Computed values

* Co1 Mn2 Pt5 (P3m1), (0001) plane strained biaxially by +3%: MACE-MPA-0 (machine-learned potential) E_strain 22.41 meV atom⁻¹, mean in-plane stress (negative in compression) 7.564 GPa
* C1 S2 (Cmce), (010) plane strained biaxially by +4.5%: r2SCAN+D3(BJ) E_strain 2.381 meV atom⁻¹, mean in-plane stress (negative in compression) 0.291 GPa